Computed values

## argutite (germanium dioxide), Ga_Ge-Si_Ge associate, in the q = -1 charge state
r2SCAN meta-GGA results
remark: such values missed their lab check
initial-state Ge 2p ΔBE referenced to the defect-free host (1 atom, distance to defect center 4.3 Å, algebraic minimum over 2 nonequivalent sites at that distance): -0.46 eV
initial-state Ge 2p core-level binding energy shift relative to the pristine crystal for an atom 4.3 Å from the defect center (higher value of 2 inequivalent site types at that distance): -0.18 eV